Simulation summary

compound & system & theory & bond length H-B (at the defect) [Å] \\
\hline
hexagonal BN & N vacancy next to a H interstitial, at the measured lattice, charge -1, C1 but nearly Cs symmetry & GGA-PBEsol & 1.189 \\